* NaGeBr3 (R3c): PBEsol, of the electrons alone, at long wavelengths refr. index 2.235, birefringence 0.038
* orthorhombic LiBF4 (Cmcm, No. 63): r2SCAN, of the electrons alone, at long wavelengths refr. index 1.356, birefringence 0.002
* trigonal RbBe2F5 (P31m, No. 157): r2SCAN, of the electrons alone, at long wavelengths refr. index 1.370, birefringence 0.013 [experiment: RbBe2F5 (phase not stated): refractive index = 1.332 (mean index)]
* Na2Al2Si3O10·2H2O (Fdd2): r2SCAN, of the electrons alone, at long wavelengths refr. index 1.484, birefringence 0.012 [experiment: refractive index = 1.49 (natrolite, at 589 nm), size of the birefringence = 0.012 (natrolite, at 589 nm, gamma minus alpha)]
* orthorhombic Cs2WO4 (Pnma, No. 62): r2SCAN, of the electrons alone, at long wavelengths refr. index 1.631, birefringence 0.013
* K2Li(SCN)3 (Pna21): r2SCAN, of the electrons alone, at long wavelengths refr. index 1.637, birefringence 0.028
* HfMo2O8 (P213): r2SCAN, of the electrons alone, at long wavelengths refr. index 1.867, birefringence 0.000
* triclinic Na2Ca(CO3)2 (P1, No. 1): PBEsol, of the electrons alone refr. index 1.592, birefringence 0.171 [experiment: Na2Ca(CO3)2 (zemkorite): refractive index = 1.535 (at 589 nm, in the basal plane, natural, K-bearing)]